1. AgIn3La2 (P3m1, trigonal): PET-MAD-S 1.6 (machine-learned potential) (remark: without LO-TO splitting) highest optical phonon frequency at Γ 161 cm-1